Simulation summary

PBEsol gives Cs2AsP2 (C2/m) (remark: doubtful: the cell and its end members may not have kept one structure) a mixing energy relative to Cs2As3 and Cs2P3 in the Fmmm structure of 17.58 meV/atom.

rSCAN predicts that Cs2As2P (Fmmm) (remark: doubtful: it includes the strain energy of another functional's geometry) has a mixing energy relative to Cs2As3 and Cs2P3 in the Fmmm structure of 19.78 meV/atom.